Simulation summary

amorphous HfO2 with 6.7 OH per nm², surface O atom (bonded to H and Hf, and to Al of the adsorbate; level with the adsorbate-free surface's top heavy atom) beside intact adsorbed Al(NMe2)3, coverage 0.84 per nm² / HSE06 ΔSCF on r2SCAN+rVV10 geometries (remark: its lab check passed, but had no case like this; one small patch, and a learned potential made the glass; at best metastable, as a reacted form is lower) / binding energy E_b of the oxygen 1s level with respect to the vacuum level of the surface without adsorbates (calibrated to one measured line) 537.44 eV / O 1s BE shift from the substrate signal 3.09 eV